First-principles data

| Formula | Case | Theory | Remark | Mean Ru–N bond distance across the interface between added atoms and substrate [Å] | Mean Ru–Si bond distance across the interface between added atoms and substrate [Å] |
|---|---|---|---|---|---|
| hcp Ru(10-10) with a thin melt-quenched Si3N4 overlayer | layer areal density 46 atoms nm⁻², mean over 2 realizations, cleaved with the outermost plane 0.78 Å above the second, in-plane cell area 92 Å² | DFT-r2SCAN | a learned potential made the layer | 2.06 | 2.68 |